DFT results

compound  symmetry  system  method  electronic dielectric constant ε<sub>∞</sub> (HSE06, IPA)
tetragonal AlInCu<sub>2</sub>S<sub>4</sub>  I-4  wavelength: 589  HSE06 with independent particles  5.81